Simulation summary

* tetragonal Cr1 I1 Se1 (P42/mmc), transition: Curie: PBE linear response, Monte Carlo TC (linear response) 227 K
* rhombohedral Co1 Ni1 O2 (R-3m), transition: Curie: r2SCAN linear response, Monte Carlo TC (linear response) 452 K